First-principles data

When a 5-atom W cluster on α-cristobalite SiO2(101) with 4.9 NH2 per nm² (lowest flat-lying form) is calculated with r2SCAN+rVV10 (remark: may include a change of the surface itself; the surface is metastable, as it has a lower form), the shortest W-W distance within the cluster is 2.24 Å, the shortest distance to a surface N atom is 2.25 Å, the net Bader charge on the cluster is 0.16 e, the net Hirshfeld spin moment on the cluster is 3.6 μB and the adhesion energy against the free cluster frozen in this shape (positive if bound) is 2.89 eV. We ran PBEsol on cluster of 2 W atoms on Rh(111) (lowest-energy 2D structure, lying flat) and found that its shortest W-W distance within the cluster is 2.64 Å, its shortest distance to a surface Rh atom is 2.27 Å, its net Bader charge on the cluster is 1.13 e, its net Hirshfeld spin moment on the cluster is 0.0 μB and its adhesion energy against the free cluster frozen in this shape (positive if bound) is 11.01 eV. When W4 cluster on defective freestanding 1L-MoS2, with 1 of every 16 top-face S atoms missing (most favorable stacked or standing-up configuration) is calculated with r2SCAN+rVV10, the shortest W-W distance within the cluster is 2.39 Å, the shortest distance to a surface S atom is 2.42 Å, the net Bader charge on the cluster is 1.44 e, the net Hirshfeld spin moment on the cluster is 0.0 μB and the adhesion energy against the free cluster frozen in this shape (positive if bound) is 8.14 eV. When W_6 cluster on monolayer WSe2 (lowest-energy 2D structure, lying flat) is calculated with r2SCAN+rVV10, the shortest W-W distance within the cluster is 2.24 Å, the shortest distance to a surface Se atom is 2.50 Å, the net Bader charge on the cluster is 1.07 e, the net Hirshfeld spin moment on the cluster is 0.5 μB and the adhesion energy against the free cluster frozen in this shape (positive if bound) is 4.61 eV. We ran r2SCAN+rVV10 on tungsten cluster (n = 2) on a bare TiC(100) substrate (lowest-energy 2D structure, lying flat) and found that its shortest W-W distance within the cluster is 2.54 Å, its shortest distance to a surface C atom is 1.99 Å, its net Bader charge on the cluster is 1.25 e, its net Hirshfeld spin moment on the cluster is 0.8 μB and its adhesion energy against the free cluster frozen in this shape (positive if bound) is 7.49 eV. We ran r2SCAN+rVV10 on a 3-atom W cluster on CH3-terminated Si(111), with one CH3 per top-layer Si atom (most favorable stacked or standing-up configuration) and found that its shortest W-W distance within the cluster is 2.24 Å, its shortest distance to a surface H atom is 2.25 Å, its net Bader charge on the cluster is 0.11 e, its net Hirshfeld spin moment on the cluster is 0.1 μB and its adhesion energy against the free cluster frozen in this shape (positive if bound) is 0.70 eV. We ran r2SCAN+rVV10 on a 2-atom W cluster on bare WC(0001), ending in W (lowest-energy 2D structure, lying flat) and found that its shortest W-W distance within the cluster is 2.35 Å, its shortest distance to a surface W atom is 2.50 Å, its net Bader charge on the cluster is -0.37 e, its net Hirshfeld spin moment on the cluster is 0.0 μB and its adhesion energy against the free cluster frozen in this shape (positive if bound) is 9.30 eV. We ran PBEsol on W_5 on bare β-Mo2N-type tetragonal W2N(001) (lowest-energy 2D structure, lying flat) (remark: the surface is metastable, as it has a lower form) and found that its shortest W-W distance within the cluster is 2.66 Å, its shortest distance to a surface N atom is 2.00 Å, its net Bader charge on the cluster is 0.00 e, its net Hirshfeld spin moment on the cluster is 0.0 μB and its adhesion energy against the free cluster frozen in this shape (positive if bound) is 25.63 eV. We ran r2SCAN+rVV10 on a 5-atom W cluster on Ta(110) (lowest heaped or upright form) and found that its shortest W-W distance within the cluster is 2.41 Å, its shortest distance to a surface Ta atom is 2.51 Å, its net Bader charge on the cluster is -1.67 e, its net Hirshfeld spin moment on the cluster is 0.0 μB and its adhesion energy against the free cluster frozen in this shape (positive if bound) is 19.80 eV. We ran r2SCAN+rVV10 on cluster of 5 W atoms on Cu(100) (most favorable stacked or standing-up configuration) and found that its shortest W-W distance within the cluster is 2.47 Å, its shortest distance to a surface Cu atom is 2.60 Å, its net Bader charge on the cluster is 1.02 e, its net Hirshfeld spin moment on the cluster is 0.0 μB and its adhesion energy against the free cluster frozen in this shape (positive if bound) is 11.88 eV. When a 3-atom W cluster on β-Si3N4(0001) with 6.0 Si-H and 6.0 NH per nm² (most stable structure found, including reactions with the surface) is calculated with r2SCAN+rVV10 (remark: it reacts with the surface, and a lower structure may well be missing), the shortest W-W distance within the cluster is 2.40 Å, the shortest distance to a surface H atom is 1.85 Å, the net Bader charge on the cluster is 2.26 e, the net Hirshfeld spin moment on the cluster is 1.8 μB and the adhesion energy against the free cluster frozen in this shape (positive if bound) is 7.31 eV. We ran r2SCAN+rVV10 on tungsten cluster (n = 5) on a bare TiN(100) substrate (most favorable stacked or standing-up configuration) (remark: the program warned about an electronic state) and found that its shortest W-W distance within the cluster is 2.53 Å, its shortest distance to a surface N atom is 2.00 Å, its net Bader charge on the cluster is 0.36 e, its net Hirshfeld spin moment on the cluster is 0.0 μB and its adhesion energy against the free cluster frozen in this shape (positive if bound) is 11.66 eV. We ran r2SCAN+rVV10 on W_5 cluster on monolayer WS2 (lowest-energy 2D structure, lying flat) and found that its shortest W-W distance within the cluster is 2.30 Å, its shortest distance to a surface S atom is 2.34 Å, its net Bader charge on the cluster is 1.26 e, its net Hirshfeld spin moment on the cluster is 0.4 μB and its adhesion energy against the free cluster frozen in this shape (positive if bound) is 4.85 eV. We ran r2SCAN+rVV10 on tungsten cluster (n = 3) on a bare InP(110) substrate (most stable structure found, including reactions with the surface) (remark: may include a change of the surface itself; an atom lies within the surface; it reacts with the surface, and a lower structure may well be missing) and found that its shortest W-W distance within the cluster is 3.01 Å, its shortest distance to a surface P atom is 2.29 Å, its net Bader charge on the cluster is 1.91 e, its net Hirshfeld spin moment on the cluster is 0.0 μB and its adhesion energy against the free cluster frozen in this shape (positive if bound) is 14.92 eV. When cluster of 5 W atoms on Mo(110) (lowest-energy 2D structure, lying flat) is calculated with r2SCAN+rVV10, the shortest W-W distance within the cluster is 2.49 Å, the shortest distance to a surface Mo atom is 2.42 Å, the net Bader charge on the cluster is -0.69 e, the net Hirshfeld spin moment on the cluster is 0.0 μB and the adhesion energy against the free cluster frozen in this shape (positive if bound) is 21.52 eV. We ran PBEsol on cluster of 3 W atoms on Ti(0001) (lowest-energy 2D structure, lying flat) (remark: the program warned about an electronic state; the slab's magnetism may be an artefact) and found that its shortest W-W distance within the cluster is 2.52 Å, its shortest distance to a surface Ti atom is 2.49 Å, its net Hirshfeld spin moment on the cluster is 0.0 μB and its adhesion energy against the free cluster frozen in this shape (positive if bound) is 13.46 eV.